DFT-r2SCAN run on Co10Ge3O16 [R-3m], (11-26) surface (remark: may be polar) finished: E_surf = 1.37 J m⁻²
derived from the RPA on the spins' coupling (on r2SCAN+U's orbitals) run on MgCo4(TeO3)4Cl2 [C2/c] (remark: too small to rank the orders) finished: RPA stabilisation of the most favourable antiparallel state with respect to the ferromagnet = 3.7 meV per magnetic atom
DFT-r2SCAN run on Cu4SnP10 (0001) surface [R3m] finished: E_surf = 0.73 J m⁻²
DFT-r2SCAN run on ZrFe5Si3 [P4/mmm] finished: critical strain at the ideal tensile strength = 21 %, ideal strength under tension parallel to c = 24.0 GPa
r2SCAN+rVV10 run on SiTe (111) surface [Fm-3m] finished: work function = 4.49 eV
r2SCAN+D4 run on Sb8Te3 [R-3m] finished: elastic shear modulus = 22 GPa, Young's modulus E = 55 GPa
r2SCAN+U run on CuNi9O10 [P-1] finished: elastic shear modulus = 95 GPa, Young's modulus E = 247 GPa
optB86b-vdW run on GaOF [Pnma] finished: V/N = 11.6 Å3/atom
DFT-HSE06 run on CsY3Cu2Te6 [C2/m] finished: total magnetic moment per atom = 0.00 Bohr magnetons per atom
DFT-r2SCAN run on Rh2Al5 [P6_3/mmc] finished: D_calc = 5.35 g/cm³, E_compound − E_competing phases = -35 meV/atom, energy of cohesion = 4.92 eV per atom, total density of states (TDOS) at E_F = 0.08 per eV per atom
PBEsol+DMFT at 600 K with a fixed double counting, paramagnetic run on Fe5GaGe2 [I4/mmm] finished: paramagnetic DMFT band gap = 0.0 eV, largest instantaneous local magnetic moment along one axis from DMFT = 2.36 μB, DMFT persistent local moment = 1.87 μB
DFT-r2SCAN run on Zn2VO4 [Imma] finished: maximum on-site magnetic moment = 0.77 μB, saturation magnetisation μ_0M_s = 0.00 T, FM stabilisation energy against the most favourable competing order = -16 meV per magnetic atom